Simulation summary

r-BN (space group R3m); r2SCAN+rVV10 (remark: doubtful); unit-cell parameter c: 9.758 angstrom [observed: a = 2.504, c = 10.01 Å (r-BN)]
tetragonal AgO4I (space group #121), +1.6% biaxial strain parallel to (001); PBE+D3(BJ) (remark: doubtful); unit-cell parameter c: 7.067 angstrom; ⟨dNN⟩: 1.946 angstrom; minimum first-shell distance around O: 1.843 angstrom; maximum first-shell O–neighbour separation r_max: 1.843 angstrom